compound	space group	functional	result
BaMg₆Sn₄	P6̄m2, #187	DFT-r2SCAN	minimum Mg–Sn interatomic distance 2.91 Å; minimum Ba–Sn interatomic distance 3.65 Å
CrNi₂Si₃	Pmc2₁, #26	DFT-r2SCAN	minimum Ni–Si interatomic distance 2.24 Å; minimum Cr–Si interatomic distance 2.37 Å
FeNiGa₂	P4/mmm, #123	DFT-r2SCAN	minimum Ni–Ga interatomic distance 2.52 Å; NN Fe–Fe separation 2.65 Å
Ra₂CuGe₂O₇	P4̄2₁m, #113	r²SCAN+U	minimum Ge–O interatomic distance 1.72 Å; minimum Cu–O interatomic distance 1.96 Å; minimum Ra–O interatomic distance 2.72 Å
NiAu₂(CN)₈·8H₂O	P1̄, #2	r²SCAN+rVV10	minimum O–H interatomic distance 0.97 Å; minimum C–N interatomic distance 1.15 Å; minimum Au–C interatomic distance 1.99 Å; minimum Ni–N interatomic distance 2.02 Å
CsTl3Po2	Immm	r²SCAN+rVV10	NN Tl–Tl separation 3.15 Å; minimum Tl–Po interatomic distance 3.25 Å; minimum Cs–Po interatomic distance 3.94 Å
YAgOS	R-3m	DFT-r2SCAN	minimum Y–O interatomic distance 2.23 Å; minimum Ag–S interatomic distance 2.57 Å
Ni₆CuZn₃	P2₁/m, #11	DFT-r2SCAN	minimum Ni–Zn interatomic distance 2.44 Å; NN Ni–Ni separation 2.45 Å; minimum Ni–Cu interatomic distance 2.47 Å
C₁₂H₁₀FN₃O	P2₁, #4	r²SCAN+rVV10	minimum H–N interatomic distance 1.03 Å; minimum C–H interatomic distance 1.08 Å; NN N–N separation 1.28 Å; minimum O–N interatomic distance 1.28 Å; minimum C–F interatomic distance 1.35 Å; NN C–C separation 1.38 Å
RbNiCr₂O₈	P3̄, #147	r²SCAN+U	minimum Cr–O interatomic distance 1.60 Å; minimum Ni–O interatomic distance 1.93 Å; minimum Rb–O interatomic distance 3.00 Å
RbTi₂Cl₆	C2/m, #12	r²SCAN+U+rVV10	minimum Ti–Cl interatomic distance 2.46 Å; minimum Rb–Cl interatomic distance 3.22 Å
RbSF5	Pnma	DFT-r2SCAN	minimum S–F interatomic distance 1.61 Å; minimum Rb–F interatomic distance 2.89 Å